First-principles data

WCuBa₂O₆ [I4/mmm], neutral vacant oxygen site (5-fold site), 30 atoms per supercell, pure elements as reference by optPBE-vdW (remark: doubtful: it includes the strain energy of another functional's geometry) => formation energy 3.40 eV
AlGa₂Ca [Pnma] by BEEF-vdW => density of states within about 0.4 eV of the Fermi level 0.302 states/eV per atom